Calculated properties

According to DFT (PBEsol), InGa2AlAs4 (No. 25) (+0.8% biaxial strain in the (001) plane) has a volume of 24 Å³ per atom. At the DFT-LDA level, SnPtS2Te2 (No. 10) (-3.6% uniaxial strain along [100]) (remark: doubtful: it relaxed to a cell whose proportions differ from the given one's by over 8%) shows a volume of 23 Å³ per atom. At the WC level, LiMoOsAl (F-43m) shows a volume of 14 Å³ per atom. At the SG4 level, SnSi7C2Ge6 (No. 44) shows an energy of formation of 0.3 eV per atom. At the r2SCAN+D4 level, GaAsO4 (I41/amd) shows a mean electron mass of 0.24 electron masses. According to AM05, Sc2InAlN4 (R3m) has a hole mass (harmonic mean over directions) of 0.548 m_e. At the DFT (r2SCAN) level, Eu2FeH6 (No. 225) (+1% biaxial strain in the (001) plane) shows a largest spin moment on one atom of 6.804 μB, an energy relative to the unstrained cell of 0.878 meV/atom and a mean in-plane stress, positive in tension of 1.301 GPa. According to HSE06+D3(BJ), Sn2TaSe4Te2 (C2/m) has a calculated band gap of 0.0 eV.